WMoTe4 [Pmmn, orthorhombic], 2D sheet, thickness of 2 layers / rev-vdW-DF2 / cleavage energy E_cl: 0.38 J m-2
rhombohedral BiI3, 2D sheet, thickness of 4 layers / PET-OMAD-S+D3(BJ) (machine-learned potential) / cleavage energy E_cl: 0.37 J m-2
MoSSe [P63mc], sheet, 1 layer / DFT (LDA) / cleavage energy E_cl: 0.33 J m-2
Ga2SeS [R3m, rhombohedral], 2D sheet, number of layers: 1 / MACE-MPA-0+D3(BJ) (machine-learned potential) / cleavage energy E_cl: 0.30 J m-2